{"formula": "chloroform", "sg": "Pnma", "xc": "r2SCAN+rVV10", "bulk modulus [GPa]": 10}
{"formula": "Sr2BiRuO6", "sg": "C2/m", "xc": "r2SCAN", "volume [Å³ per atom]": 14.3}
{"formula": "antimony", "sg": "I4̄3m", "xc": "HSE06", "calculated least direct gap [eV]": 1.42}
{"formula": "V₂Cu₂CaO₈", "sg": "P1̄", "xc": "r2SCAN+U", "largest atomic moment [μB]": 0.71, "magnetisation [T]": 0.00, "lead of parallel spins over the best other order [meV per magnetic atom]": -6.6}
{"formula": "Au₄ScCa₃", "sg": "Im3̄m", "xc": "r2SCAN", "energy of formation [eV per atom]": -0.80}
{"formula": "Zr₃ScN₄", "sg": "C2/m", "case": "(3 1 1̄) surface plane", "xc": "r2SCAN", "surface energy [J/m²]": 1.57}
{"formula": "Pt2SnSb2Te", "sg": "P21", "case": "no spin", "xc": "r2SCAN", "energy of formation [eV per atom]": -0.54}
{"formula": "AgBaP", "sg": "P6₃/mmc", "xc": "HSE06", "calculated band gap [eV]": 0.75}
{"formula": "Mn₄Cu₃SrO₁₂", "sg": "Im3̄", "xc": "r2SCAN+U", "calculated least direct gap [eV]": 0.87}
{"formula": "BeGeN₂", "sg": "Pna2₁", "case": "(0 1 0) surface plane", "xc": "r2SCAN", "surface energy [J/m²]": 2.13}
{"formula": "MnAc₂O₅", "sg": "Pnma", "xc": "r2SCAN+rVV10", "bulk modulus [GPa]": 137}
{"formula": "sodium magnesium hydride", "sg": "Pm3̄m", "xc": "r2SCAN", "bulk modulus [GPa]": 40}